DFT results

1. Ca2CdO3 in Immm: HSE calculated electronic band gap 3.6 eV
2. ordered W0.5Mo0.5S2 in P-6m2: r²SCAN+D3(BJ) lowest zone-center optical phonon frequency (negative if imaginary) 28.99 1/cm